| formula | space group | method | remark | undoped conductivity over relaxation time (best conducting, 600 K) [×10¹⁸ per Ω m s] | undoped conductivity over relaxation time (best conducting, 900 K) [×10¹⁸ per Ω m s] | undoped conductivity over relaxation time (second, 600 K) [×10¹⁸ per Ω m s] | undoped conductivity over relaxation time (second, 900 K) [×10¹⁸ per Ω m s] | undoped conductivity over relaxation time (third, 600 K) [×10¹⁸ per Ω m s] | undoped conductivity over relaxation time (third, 900 K) [×10¹⁸ per Ω m s] |
|---|---|---|---|---|---|---|---|---|---|
| FeSi4P4 | P1, no. 1 | r²SCAN + SOC | The undoped crystal's own electrons and holes change the coefficient by 10 μV/K or more up to 10¹⁸ per cm³ at 900 K, and the second set's often at heavier doping and lower temperature too. Those values hang on the gap, and on giving electrons and holes the same relaxation time. r2SCAN usually makes a gap too narrow. HSE06 gives these bands a gap of 1.76 eV | 0.00012 | 0.013 | 5.5e-05 | 0.0069 | 3.2e-05 | 0.0043 |